r2SCAN meta-GGA gives BaTeS3 (P21/m) a theoretical Kane energy of the transition across the least direct gap of 0.00 eV.
r2SCAN meta-GGA predicts that MoTaLiO6 (Pbcn) has a theoretical Kane energy of the transition across the least direct gap of 0.20 eV.
r2SCAN meta-GGA predicts that SnCaCs2H6 (P4mm) has a theoretical Kane energy of the transition across the least direct gap of 4.39 eV and a theoretical height of the onset of absorption above the band gap of 0.00 eV.
r2SCAN+rVV10 predicts that TaK3Se4 (I-43m) has a theoretical Kane energy of the transition across the least direct gap of 1.51 eV.
r2SCAN meta-GGA predicts that Cd3Li2SiSb4 (I-42m) has a theoretical Kane energy of the transition across the least direct gap of 11.51 eV and a theoretical height of the onset of absorption above the band gap of 0.13 eV.
r2SCAN meta-GGA gives ZnCdRb2P2 (Pmm2) (gap: HSE06, wavelength: 589, thickness: 500) a theoretical Kane energy of the transition across the least direct gap of 2.78 eV.
r2SCAN meta-GGA gives CsF3 (Cmcm) a theoretical Kane energy of the transition across the least direct gap of 0.03 eV.
r2SCAN+rVV10 gives AlGeSe (R-3m) a theoretical Kane energy of the transition across the least direct gap of 1.59 eV and a theoretical height of the onset of absorption above the band gap of 0.61 eV.